GdGe₂MnO₇ (Cmme, #67) was studied in r2SCAN+U, where its electron density of states mass equals 14 m_e, its effective density of conduction states at 300 K equals 1.3e+21 per cm³, its distance to the next conduction band of its spin equals 1.70 eV, its hole mass equals 2.3 m_e, its hole density of states mass equals 3.8 m_e and its effective density of valence states at 300 K equals 1.8e+20 per cm³.